Calculated properties

[PBEsol] Rh self-diffusion along the Σ11 (113)[1-10] symmetric tilt grain boundary in fcc Rh (remark: the same calculation in r2SCAN missed its lab check): E_m(V_Rh) along [1-10] = 0.82 eV, E_m(V_Rh) along [33-2] = 1.81 eV, Rh self-interstitial E_m ∥ [1-10] = 0.72 eV, Rh self-interstitial E_m ∥ [33-2] = 1.00 eV
[RPBE] Rh self-diffusion along the coincidence interface of Rh(111) with TiN(001), coincidence-site match of 16:11 surface cells, θ = 4.3°, TiN strain 2.4%, -0.8% (remark: the same calculation in r2SCAN missed its lab check; an idealized interface): E_m(V_Rh) along [-101] = 0.91 eV, E_m(V_Rh) along [1-21] = 0.91 eV, Rh self-interstitial E_m ∥ [-101] = 0.78 eV, Rh self-interstitial E_m ∥ [1-21] = 0.78 eV